{"compound": "Na3NbO4", "space_group": "C2/m", "method": "HSE", "calculated band gap Eg [eV]": 5.64}